First-principles data

Compound, Space group, Case, Method, Remark, Mean density of states in a window of roughly ±0.2 eV centred on E_F [states/eV per atom]
ScAgGe, P-62m, "(10-10) surface, 15.7 Å film", DFT-PBEsol, -, 0.414
Ta2NbC3, "C2/m, #12", "(100) facet, 13.3 Å film", DFT-PBEsol, -, 0.270
Ni2B, "I4/mcm, #140", "(101) facet, 4.9 Å film", DFT-PBE, doubtful, 0.549
ordered W0.6Mo0.4, "C2/m, #12", "(001) facet, 14.9 Å film", DFT-r2SCAN, -, 0.591
VSe2, "P-3m1, #164", "atomically thin sheet, 1 layer", r2SCAN+rVV10, -, 0.816
VNbN2, Cmc21, "(110) surface, 7.9 Å film", DFT-PBE, -, 0.645
NbAs2, "C2/m, #12", "(100) facet, 12.1 Å film", DFT-PBEsol, -, 0.456
Ta3Ge2Si4, "C222, #21", -, DFT-PBEsol, -, 0.369